DFT results

According to HSE, Al on B's site next to B on N's site in h-BN in P63/mmc (at the measured lattice, charge -1, spin 1/2, about Cs symmetry, nucleus: B with 3 N at 1.53 to 1.59 Å and 1 B at 1.82 Å, 1.82 Å from the atom with the most spin) (remark: in a test radical the isotropic part was over 25% off the all-electron value) has a smallest-magnitude ¹¹B A-tensor principal component of -8.44 MHz, a principal ¹¹B hyperfine coupling constant with the second-largest absolute value of -14.7 MHz, a ¹¹B hyperfine tensor eigenvalue of largest magnitude of -15.1 MHz and a core spin-polarisation contribution to the ¹¹B Fermi contact term of 0.80 MHz.